Hf3TeSe (Cmcm); r2SCAN+rVV10; near-Fermi-level density of states (DOS, window half-width ≈ 0.4 eV) 0.389 states/eV per atom